- P6$_3$/mmc MoS$_2$(0001)/R-3m CdCN$_2$(11-20) stack: r2SCAN+rVV10 ideal work of separation (W$_{sep}$) 0.37 J/m2, minimum atom–atom distance between film and substrate 2.92 Å, dipole-induced potential shift at the interface -0.16 eV
- Im-3m Li(110)/P6$_3$mc AlN(10-10) stack: r2SCAN+rVV10 (remark: this method failed a lab check: work of separation) ideal work of separation (W$_{sep}$) 1.57 J/m2